DFT results

With PBEsol against the same structure, we obtain for CaCu2S2 [I41/amd] (compare: structure) a PBEsol energy relative to the lower-energy structure in its trial report of 92 meV/atom.
With PBEsol against the same structure, we obtain for RbBiO3 [P3] (compare: structure) a PBEsol energy relative to the lower-energy structure in its trial report of 26 meV/atom.
Calculations on tantalum oxynitride [P21/m] (compare: structure) with PBEsol against the same structure yield a PBEsol energy relative to the lower-energy structure in its trial report of 72 meV/atom.
With PBEsol against the same structure, we obtain for c-zirconium(IV) nitride [I-43d] (compare: structure) a PBEsol energy relative to the lower-energy structure in its trial report of 3 meV/atom.
Calculations on CsCuF3 [Pbcn] (compare: structure) with PBEsol against the same structure yield a PBEsol energy relative to the lower-energy structure in its trial report of 24 meV/atom.
With PBEsol against the same structure, we obtain for barium fluoride [P4/nmm] (compare: structure) a PBEsol energy relative to the lower-energy structure in its trial report of 67 meV/atom.
With PBEsol against the same structure, we obtain for BaRh2Zn [R-3m] (compare: structure) a PBEsol energy relative to the lower-energy structure in its trial report of -15 meV/atom.
With PBEsol against the same structure, we obtain for Sc3Pt2 [R-3] (compare: structure) a PBEsol energy relative to the lower-energy structure in its trial report of 27 meV/atom.
With PBEsol against the same structure, we obtain for LiTlO2 [I41/amd] (compare: structure) a PBEsol energy relative to the lower-energy structure in its trial report of 15 meV/atom.
Calculations on Rb2LiAlF6 [Fm-3m] (compare: structure) with PBEsol against the same structure yield a PBEsol energy relative to the lower-energy structure in its trial report of 17 meV/atom.
Calculations on zinc titanium nitride [P3m1] (compare: structure) with PBEsol against the same structure yield a PBEsol energy relative to the lower-energy structure in its trial report of 15 meV/atom.
Calculations on platinum dioxide [R-3m] (compare: structure) with PBEsol against the same structure yield a PBEsol energy relative to the lower-energy structure in its trial report of 41 meV/atom.
Calculations on chromium arsenate [I41md] (compare: structure) with PBEsol against the same structure yield a PBEsol energy relative to the lower-energy structure in its trial report of -50 meV/atom.
Calculations on alpha-sodium hydroxide [Cmcm] (compare: structure) with PBEsol against the same structure yield a PBEsol energy relative to the lower-energy structure in its trial report of 2 meV/atom.